Computed values

LiSrBiTe in I4/mmm was studied in r2SCAN+rVV10, where its photon-energy span of the optically clear window above the lowest-lying plasmon mode equals 0.01 eV, its hyperbolic window width ΔE equals 1.91 eV, its chroma equals 37, its CIELAB L* equals 66, its red–green coordinate a* equals 24 and its CIELAB yellow-blue coordinate b* equals 28.

YBr$_2$ in I4/mmm was studied in r2SCAN+rVV10, where its photon-energy span of the optically clear window above the lowest-lying plasmon mode equals 0.00 eV, its hyperbolic window width ΔE equals 0.71 eV, its chroma equals 43, its CIELAB L* equals 59, its red–green coordinate a* equals 9 and its CIELAB yellow-blue coordinate b* equals 42.

Within r²SCAN, Li$_2$Pt$_3$Al$_6$ in Immm is found to have a photon-energy span of the optically clear window above the lowest-lying plasmon mode of 0.00 eV, a hyperbolic window width ΔE of 0.00 eV, a chroma of 72, a CIELAB L* of 88, a red–green coordinate a* of -5 and a CIELAB yellow-blue coordinate b* of 71.

Within r²SCAN, thiospinel CuIr$_2$S$_4$ in Fd$\bar{3}$m is found to have a photon-energy span of the optically clear window above the lowest-lying plasmon mode of 0.00 eV, a hyperbolic window width ΔE of 0.00 eV, a chroma of 2, a CIELAB L* of 66, a red–green coordinate a* of -2 and a CIELAB yellow-blue coordinate b* of -1.

SrHg in Pm$\bar{3}$m was studied in r²SCAN, where its photon-energy span of the optically clear window above the lowest-lying plasmon mode equals 0.00 eV, its hyperbolic window width ΔE equals 0.00 eV, its CIELAB L* equals 85, its minimum plasma energy over polarizations equals 5.43 eV, its solar absorptivity of a planar surface equals 28 % and its plasmonic quality factor −ε$_1$/ε$_2$ at 633 nm equals 1.31.

RbBa$_3$Bi$_4$O$_{12}$ in R$\bar{3}$c was studied in r²SCAN, where its photon-energy span of the optically clear window above the lowest-lying plasmon mode equals 0.55 eV, its hyperbolic window width ΔE equals 0.00 eV, its chroma equals 21, its CIELAB L* equals 31, its red–green coordinate a* equals -10 and its CIELAB yellow-blue coordinate b* equals -19.

Within r2SCAN+rVV10, W$_2$O$_2$BrCl$_3$ in Cm is found to have a photon-energy span of the optically clear window above the lowest-lying plasmon mode of 0.60 eV, a hyperbolic window width ΔE of 2.23 eV, a chroma of 32, a CIELAB L* of 66, a red–green coordinate a* of -7 and a CIELAB yellow-blue coordinate b* of 32.

YCCl in P2$_1$/c was studied in r2SCAN+rVV10, where its photon-energy span of the optically clear window above the lowest-lying plasmon mode equals 0.28 eV, its hyperbolic window width ΔE equals 1.54 eV, its chroma equals 3, its CIELAB L* equals 54, its red–green coordinate a* equals 3 and its CIELAB yellow-blue coordinate b* equals 1.

Within r²SCAN, LiN in Immm is found to have a photon-energy span of the optically clear window above the lowest-lying plasmon mode of 1.63 eV, a hyperbolic window width ΔE of 2.02 eV, a chroma of 4, a CIELAB L* of 78, a red–green coordinate a* of 3 and a CIELAB yellow-blue coordinate b* of -2.

NaCa$_2$N in R$\bar{3}$m was studied in r2SCAN+rVV10, where its photon-energy span of the optically clear window above the lowest-lying plasmon mode equals 0.00 eV, its hyperbolic window width ΔE equals 0.68 eV, its chroma equals 12, its CIELAB L* equals 58, its red–green coordinate a* equals 9 and its CIELAB yellow-blue coordinate b* equals 7.

Within r²SCAN, Pt$_3$CuAl$_8$ in I4/mmm is found to have a photon-energy span of the optically clear window above the lowest-lying plasmon mode of 0.00 eV, a hyperbolic window width ΔE of 0.00 eV, a chroma of 35, a CIELAB L* of 92, a red–green coordinate a* of -8 and a CIELAB yellow-blue coordinate b* of 34.

Within r2SCAN+rVV10, half-Heusler MgPtSb in F$\bar{4}$3m is found to have a photon-energy span of the optically clear window above the lowest-lying plasmon mode of 0.00 eV, a hyperbolic window width ΔE of 0.00 eV, a chroma of 38, a CIELAB L* of 56, a red–green coordinate a* of 38 and a CIELAB yellow-blue coordinate b* of -2.

Within r²SCAN, YZrN2 in R-3m is found to have a photon-energy span of the optically clear window above the lowest-lying plasmon mode of 0.43 eV, a hyperbolic window width ΔE of 0.00 eV, a CIELAB L* of 76, a CIELAB yellow-blue coordinate b* of 70, a minimum plasma energy over polarizations of 6.05 eV and a solar absorptivity of a planar surface of 31 %.

Within r²SCAN, AcBiTe in P4/nmm is found to have a photon-energy span of the optically clear window above the lowest-lying plasmon mode of 0.00 eV, a hyperbolic window width ΔE of 1.54 eV, a chroma of 12, a CIELAB L* of 54, a red–green coordinate a* of 9 and a CIELAB yellow-blue coordinate b* of -9.

CuS in P-6m2 was studied in r²SCAN, where its photon-energy span of the optically clear window above the lowest-lying plasmon mode equals 0.47 eV, its hyperbolic window width ΔE equals 0.90 eV, its chroma equals 17, its CIELAB L* equals 52, its red–green coordinate a* equals -4 and its CIELAB yellow-blue coordinate b* equals -16.

YSeS in P4/nmm was studied in r²SCAN, where its photon-energy span of the optically clear window above the lowest-lying plasmon mode equals 0.00 eV, its hyperbolic window width ΔE equals 2.04 eV, its chroma equals 47, its CIELAB L* equals 76, its red–green coordinate a* equals 5 and its CIELAB yellow-blue coordinate b* equals 47.